First-principles data

| Formula | Symmetry | Functional | Remark | Result |
|---|---|---|---|---|
| rhombohedral Sr2Pd3Bi intermetallic | R-3m | r²SCAN | - | NN Pd–Bi separation 2.87 Å; NN Sr–Pd separation 3.38 Å |
| trigonal silver titanium fluoride (Ag2TiF8) | P-3m1 | HSE | - | max. abs. magnetic moment per Ag atom (within atomic spheres) 0.58 μ_B |
| rhombohedral titanium iron germanide (Ti2Fe3Ge2) | R3m | r²SCAN | - | DOS at EF 0.23 per eV per atom |
| orthorhombic LaPtAl4 intermetallic | Cmcm | r²SCAN | - | NN Pt–Al separation 2.42 Å; minimum Al–Al interatomic distance 2.67 Å; NN La–Al separation 3.03 Å |
| Co3Ir2Pt2 | C2/m | r²SCAN | - | local magnetic moment on Ir 0.38 μ_B; local magnetic moment on Pt 0.31 μ_B |
| monoclinic niobyl phosphate | - | r2SCAN shifted to the HSE06 gap | - | static index of refraction (electronic only) 1.90; high-frequency dielectric constant 3.60; n at 589 nm 1.96; Δn (long-wavelength limit) 0.058; Δn(589 nm) 0.068; V-number 20 |
| Ca11(CN2)2N6 | P42/mnm | r²SCAN | - | rigidity modulus 31.6 GPa; Young's modulus E 83.3 GPa; Poisson ratio 0.32; calculated density 2.68 g/cm³; bulk modulus (K) 75.4 GPa; universal anisotropic index 0.78 |
| orthorhombic Zr3NiIr2In2Al | Amm2 | r²SCAN | - | NN Ni–Al separation 2.41 Å; NN Ni–In separation 2.62 Å; NN Ir–Al separation 2.71 Å; NN Zr–Ir separation 2.74 Å |
| orthorhombic YPtAl2 intermetallic | Pnma | r²SCAN | - | mean atomic volume 19.0 A^3/atom |
| triclinic C16H14F2N2O2 | P-1 | r2SCAN+rVV10 | - | number of 2p electrons per carbon atom in filled states 2.7; occupied C 2p band centre relative to the VBM -4.85 eV; number of 1s electrons per hydrogen atom in filled states 0.7; occupied H 1s band centre relative to the VBM -5.75 eV; number of 2p electrons per oxygen atom in filled states 4.7; occupied O 2p band centre relative to the VBM -3.25 eV |
| YNi2Ge | R-3m | r²SCAN | - | ρλ along the worst axis 18.2 ×10⁻¹⁶ Ω m² |
| orthorhombic lithium barium holmium sulfide (LiBaHoS3) | Cmcm | HSE | 4f levels left out | computed lowest direct bandgap 2.90 eV |
| monoclinic Ca2Pd2Ga3 intermetallic | C2/m | r²SCAN | - | reflectance at 450 nm 51 %; reflectance at 550 nm 56 %; reflectance at 633 nm 55 %; reflectance at 650 nm 55 % |
| tetragonal strontium ruthenium arsenide (SrRu2As2) | I4/mmm | r²SCAN | - | mean Sr Bader volume 19.0 Å^3; mean Ru Bader volume 18.6 Å^3; mean As Bader volume 21.6 Å^3 |
| Ag(C6H6N4)(PF6) | P-1 | r2SCAN+rVV10 | - | 24 component of the elastic stiffness tensor in Voigt notation 7.9 GPa; 25 component of the elastic stiffness tensor in Voigt notation -1.0 GPa; 26 component of the elastic stiffness tensor in Voigt notation -28.4 GPa; 34 component of the elastic stiffness tensor in Voigt notation 8.3 GPa; 35 component of the elastic stiffness tensor in Voigt notation -0.8 GPa; 36 component of the elastic stiffness tensor in Voigt notation -0.9 GPa |
| monoclinic La8CoRuPd2 intermetallic | P2/m | r²SCAN | - | net magnetic moment μ 0.00 μB/atom |